Computed values

GGA-PBEsol run on Zr-Co-Cu compound ZrCoCu2 (space group Fmmm, #69) finished: bulk modulus = 169 GPa
rVV10 run on Mo3 Se4 Te4 W1 (space group Pmm2, #25), neutral W on the Se site (next to 2 Mo and 1 W), 24-atom host supercell, chemical potentials taken from the elemental phases finished: formation energy = 5.08 eV